Calculated properties

Formula, Space group, Theory, Remark, Result, measured
orthorhombic Zr3Nd2O8Br2, "Pbcn, #60", HSE06 hybrid DFT, 4f levels left out, computed least direct gap 5.06 eV, -
monoclinic Mg3BO5H2F, "Pm, #6", HSE06 hybrid DFT, -, computed least direct gap 5.87 eV, -
rhombohedral Al2Mg3Se6, "R-3m, #166", HSE06 hybrid DFT, -, computed least direct gap 2.18 eV, -
monoclinic Mn4SrO8, "C2/m, #12", HSE06 hybrid DFT, -, computed least direct gap 2.95 eV; density 4.05 g/cm³; energy above competing phases 1 meV/atom, -
KBaP, F-43m, HSE06 hybrid DFT, -, computed least direct gap 2.01 eV, -
orthorhombic GaPSe2S2, "P222, #16", HSE06 hybrid DFT, -, computed least direct gap 3.10 eV; density 2.60 g/cm³; energy above competing phases 17 meV/atom, -
orthorhombic ordered Sn0.5Ge0.5Se, "Pmc2_1, #26", HSE06 hybrid DFT, -, computed least direct gap 1.48 eV; computed band gap with spin-orbit coupling 1.10 eV, -
tetragonal Be2GeSiN4, "I-4, #82", HSE06 hybrid DFT, -, computed least direct gap 4.83 eV; computed band gap with spin-orbit coupling 4.70 eV, -
ZrSnO4, Cmmm, HSE06 hybrid DFT, -, computed least direct gap 3.89 eV; computed band gap with spin-orbit coupling 3.89 eV, -
monoclinic MnAg3Cl6, "P2_1/c, #14", HSE06 hybrid DFT, -, computed least direct gap 1.48 eV; density 4.04 g/cm³; energy above competing phases 28 meV/atom, -
tetragonal SnAlAgTe4, "I-4, #82", GGA-PBEsol, -, computed least direct gap 0.74 eV, -
hexagonal BaO, "P6_3/mmc, #194", HSE06 hybrid DFT, -, computed least direct gap 3.49 eV, "BaO (NaCl type, Fm-3m): smallest direct gap = 3.98 eV (single crystal, 2 K, direct gap at X point)"
Ca2NH, R-3m, HSE06 hybrid DFT, -, computed least direct gap 2.94 eV, -
monoclinic NaP4N7, "C2/c, #15", HSE06 hybrid DFT, -, computed least direct gap 5.78 eV, -
Ca2Sb, I4/mmm, r2SCAN meta-GGA, -, computed least direct gap 0.21 eV, -
tetragonal CuRbO, "I4/mmm, #139", HSE06 hybrid DFT, -, computed least direct gap 2.75 eV, -